{"formula": "Ta substituting for Al at the (112)[1-10] symmetric tilt grain boundary in θ-CuAl2", "case": "1.21 solute atoms per nm²", "xc": "r²SCAN", "remark": "may include another fault beside the boundary; a lower structure may exist", "shortest Ta-Al distance [Å]": 2.74, "shortest Ta-Cu distance [Å]": 2.74, "expansion normal to the boundary, relative to the clean one [Å]": -0.03}